Pd3Te2 (Cmcm, No. 63)
functional: HSE06 hybrid DFT
density of states within about 0.4 eV of the Fermi level: 0.424 states/eV per atom